First-principles data

Within r²SCAN+rVV10, a free-standing (100) slab of monoclinic (P21/c) ZrO₂ with 6 cation layers (-3% equibiaxial strain, adsorbate-free) (remark: not checked against measurements) is found to have a spacing between cation layers 1 and 2 (counted from the surface, mean of both faces) of 2.301 Å, a spacing between cation layers 2 and 3 (counted from the surface, mean of both faces) of 2.840 Å and a spacing between cation layers 3 and 4 (counted from the surface, mean of both faces) of 2.331 Å. a free-standing (111) slab of monoclinic (P21/c) HfO₂ with 5 cation layers (-1.5% equibiaxial strain, adsorbate-free) was studied in r²SCAN+rVV10 (remark: not checked against measurements), where its spacing between cation layers 1 and 2 (counted from the surface, mean of both faces) equals 2.843 Å and its spacing between cation layers 2 and 3 (counted from the surface, mean of both faces) equals 2.852 Å. Within r²SCAN+rVV10, a free-standing (001) slab of monoclinic (P21/c) Hf₀.₅Zr₀.₅O₂ with 6 cation layers (ordering: alternating Hf/Zr planes, added O (as peroxide): 2 per face per cell, cell area: 27 Å²) (remark: not checked against measurements) is found to have a spacing between cation layers 1 and 2 (counted from the face with the higher vacuum level) of 2.634 Å, a spacing between cation layers 2 and 3 (counted from the face with the higher vacuum level) of 2.633 Å, a spacing between cation layers 3 and 4 (counted from the face with the higher vacuum level) of 2.630 Å, a spacing between cation layers 4 and 5 (counted from the face with the higher vacuum level) of 2.634 Å and a spacing between cation layers 5 and 6 (counted from the face with the higher vacuum level) of 2.625 Å.